Simulation summary

Q: What does PBEsol give for CdHg2Te3 in Imm2 (-1% biaxial strain in the (010) plane)?
A: The energy difference ΔE with respect to the unstrained lattice is 1.491 meV/atom and the average in-plane normal stress (+ tensile, − compressive) is -0.667 GPa.